One B atom captured by the Al monovacancy in niobium trialuminide (No. 139) (the lowest of the inequivalent Al sites) was studied in r²SCAN+rVV10 on rescaled r²SCAN geometries (remark: not checked against measurements), where its log₁₀ c$_{v}$ for 50% B trapping at 100 °C (c$_{v}$ in vacancies per host atom) equals -32.7, its log₁₀ c$_{v}$ for 50% B trapping at 400 °C (c$_{v}$ in vacancies per host atom) equals -18.8 and its log₁₀ c$_{v}$ for 50% B trapping at 800 °C (c$_{v}$ in vacancies per host atom) equals -12.5.
Within r²SCAN+rVV10 on rescaled r²SCAN geometries, one B atom captured by the Mo monovacancy in molybdenum disilicide (No. 139) (remark: not checked against measurements) is found to have a log₁₀ c$_{v}$ for 50% B trapping at 100 °C (c$_{v}$ in vacancies per host atom) of -9.9, a log₁₀ c$_{v}$ for 50% B trapping at 400 °C (c$_{v}$ in vacancies per host atom) of -5.9 and a log₁₀ c$_{v}$ for 50% B trapping at 800 °C (c$_{v}$ in vacancies per host atom) of -4.1.
Within PBEsol on rescaled r²SCAN geometries, B trapped at a vacancy in Nb (Im-3m) (remark: not checked against measurements) is found to have a log₁₀ c$_{v}$ for 50% B trapping at 100 °C (c$_{v}$ in vacancies per host atom) of -24.8, a log₁₀ c$_{v}$ for 50% B trapping at 400 °C (c$_{v}$ in vacancies per host atom) of -14.6 and a log₁₀ c$_{v}$ for 50% B trapping at 800 °C (c$_{v}$ in vacancies per host atom) of -9.9.
Within PBEsol on rescaled r²SCAN geometries, B trapped at a vacancy of Ru in Ru2Al3 (I4/mmm) (remark: not checked against measurements) is found to have a log₁₀ c$_{v}$ for 50% B trapping at 100 °C (c$_{v}$ in vacancies per host atom) of -17.5, a log₁₀ c$_{v}$ for 50% B trapping at 400 °C (c$_{v}$ in vacancies per host atom) of -10.0 and a log₁₀ c$_{v}$ for 50% B trapping at 800 °C (c$_{v}$ in vacancies per host atom) of -6.5.